With HSE06, we obtain for an isolated sheet of Bi2La2O2SSe3 a calculated smallest direct gap of 1.115 eV.
Calculations on Al3BAs4 (P-43m) with PBE yield a bulk modulus of 77 GPa.